{"compound": "(110)-oriented Hf5Ru4Ni surface", "space_group": "P4/mmm, #123", "system": "6.8 Å film", "method": "r²SCAN", "average nearest-neighbour interatomic distance [Å]": 2.708, "extent of the slab's atomic coordinates along the surface normal [Å]": 4.581, "shortest interatomic distance [Å]": 2.601}
{"compound": "(110)-oriented scandium monotelluride surface", "space_group": "P4/nmm, #129", "system": "5.6 Å film", "method": "r²SCAN+SOC", "average DOS within approximately ±0.2 eV of the Fermi level [states/eV per atom]": 0.655}
{"compound": "CaCuO2", "space_group": "P4/mmm", "system": "N substituting for O, 1 in 16", "method": "r²SCAN", "ΔE_sub [eV]": 4.63}
{"compound": "(010)-oriented La2PtSn2 surface", "space_group": "C2/m, #12", "system": "9.3 Å film", "method": "BEEF-vdW", "average DOS within approximately ±0.2 eV of the Fermi level [states/eV per atom]": 0.960}
{"compound": "NiAs-type cobaltous sulfide", "method": "HSE06", "average DOS within approximately ±0.2 eV of the Fermi level [states/eV per atom]": 0.343, "average band velocity magnitude at EF [10⁵ m/s]": 5.769}
{"compound": "(100)-oriented In2GaAlTe4 surface", "space_group": "I-42m, #121", "system": "4.1 Å film", "method": "N12", "EA [eV]": 4.20}
{"compound": "(10-10)-oriented MgFe2 surface", "space_group": "P63/mmc, #194", "system": "12.4 Å film", "method": "WC", "electron work function [eV]": 3.56}
{"compound": "Mg4LaZn8", "space_group": "C2/m", "system": "neutral Zn vacancy (site 2 of 4), 26-atom cell, from the pure elements", "method": "HSE06", "remark": "doubtful: it includes the strain energy of another functional's geometry", "defect formation energy [eV]": 1.06}
{"compound": "TaRe3S4Te4", "space_group": "R3m", "system": "As substituting for S (next to 3 Re), 1 in 16", "method": "mBEEF", "average DOS within approximately ±0.4 eV of the Fermi level [states/eV per atom]": 0.373}
{"compound": "nickel tungsten oxide", "space_group": "C2/m, #12", "method": "r²SCAN", "a-axis length [Å]": 9.598, "cell parameter along the b axis [Å]": 8.746, "unit cell dimension c [Å]": 7.724, "∠(a, c) of the conventional cell [degrees]": 114.5}
{"compound": "CdAs2", "space_group": "I4122", "system": "Ag substituting for As, 1 in 16", "method": "r²SCAN", "a-axis length [Å]": 8.099, "unit cell dimension c [Å]": 4.671, "⟨dNN⟩ (dopant site, 4-fold coordination) [Å]": 2.718, "relative change in volume per atom [%]": 0.398}
{"compound": "Hf2ZrS3Se3", "space_group": "P31m, #157", "method": "rVV10", "second-order elastic constant C13 [GPa]": 11.28, "second-order elastic constant C33 [GPa]": 42.70, "second-order elastic constant C44 [GPa]": 10.30, "Poisson's ratio from the Hill-averaged bulk and shear moduli": 0.239}
{"compound": "Ag2CdSiS3Te", "space_group": "Cm", "system": "(010) surface, 7.9 Å film", "method": "r²SCAN", "surface energy per unit area [J/m²]": 0.35}
{"compound": "Sr5In3", "space_group": "Fmmm, #69", "system": "Cd substitutional on In (Cd_In) (site 1 of 3), 1 in 12", "method": "r²SCAN", "ΔE_sub [eV]": 0.68}
{"compound": "Ti2TaMo3", "system": "(110)-oriented slab, about 9 Å thick, with W for the outermost Ti", "method": "HISS", "electron work function [eV]": 4.86}
{"compound": "Ru6NiAl7", "space_group": "R-3, #148", "system": "Ge substitutional on Al (Ge_Al) (next to 1 Ni and 7 Ru), 1 in 14", "method": "r²SCAN+SOC", "average DOS within approximately ±0.4 eV of the Fermi level [states/eV per atom]": 0.592}